DFT results

- SiH2Cl adsorbed on Si-terminated NiSi2(111) precovered with 8.7 Cl per nm², simulation cell of 1.15 nm² in the surface plane: rev-vdW-DF2 (remark: the surface itself rearranges; the layer rearranges into a higher form than its reference, and a lower one may exist) shortest Si-Si bond length at the adsorbate/surface interface 2.40 Å, Si–H bond distance in the adsorbate 1.48 Å, Si–Cl bond distance in the adsorbate 2.06 Å